| Crystal | Case | Method | Remark | Result |
|---|---|---|---|---|
| InGaZnO4 in the amorphous state | H atom (neighbours Ga at 1.66 Å (which has 3 O), Zn at 1.96 Å (2 O), Zn at 2.04 Å (4 O); nearest O at 2.66 and 2.67 Å) at an O vacancy holding one H (charge 0; as H on metal; the missing O was bonded to 1 Ga and 2 Zn; nearest metals Zn at 1.9 Å, Ga at 1.9 Å, Zn at 2.2 Å, Ga at 2.8 Å and Zn at 2.9 Å) | r²SCAN | a learned potential made the glass; the structure isn't a minimum in HSE06; this form is never the stable one in HSE06 | net s spin on the atom (in its PAW sphere) 0.014 electrons |
| amorphous InGaZnO_x (In/Ga/Zn molar ratio 1/4/1) | In atom (neighbours O at 2.00, 2.03, 2.08, 2.36 and 2.45 Å; nearest metal Ga at 3.01 Å; 4.17 Å from the defect) at interstitial H (charge 0; as H on metal; nearest metals Zn at 1.7 Å, Zn at 1.8 Å, Ga at 2.9 Å, Ga at 3.0 Å and In at 3.1 Å) | LAK on r2SCAN geometries | a learned potential made the glass; the structure isn't a minimum in HSE06; this form is never the stable one in HSE06 | net s spin on the atom (in its PAW sphere) -0.001 electrons; net p spin on the atom (in its PAW sphere) -0.001 electrons; net d spin on the atom (in its PAW sphere) 0.001 electrons |
| amorphous InGaZnO_x (In/Ga/Zn molar ratio 1/2/1) | Ga atom (neighbours O at 1.82, 1.88 and 1.92 Å; nearest metal Zn at 3.17 Å; 1.9 Å from the defect) with the most spin in its sphere at an O vacancy (charge +1; the missing O was bonded to 1 In, 1 Ga and 1 Zn; nearest metals Ga at 1.9 Å, Zn at 2.3 Å, In at 2.5 Å, Ga at 3.2 Å and Zn at 3.2 Å) | LAK on r2SCAN geometries | a learned potential made the glass; this form is never the stable one in HSE06 | net s spin on the atom (in its PAW sphere) 0.105 electrons; net p spin on the atom (in its PAW sphere) 0.081 electrons; net d spin on the atom (in its PAW sphere) 0.006 electrons |
| amorphous Ga2O3 | Ga atom (neighbours O at 1.84, 1.90 and 1.94 Å; H at 1.69 Å; nearest metal Ga at 2.82 Å; 1.66 Å from the defect) at an O vacancy holding one H (charge 0; as H on metal; the missing O was bonded to 3 Ga; nearest metals Ga at 1.7 Å, Ga at 2.0 Å, Ga at 2.2 Å, Ga at 3.0 Å and Ga at 3.4 Å) | r²SCAN | a learned potential made the glass; this form is never the stable one in HSE06 | net s spin on the atom (in its PAW sphere) 0.042 electrons; net p spin on the atom (in its PAW sphere) 0.042 electrons; net d spin on the atom (in its PAW sphere) 0.013 electrons |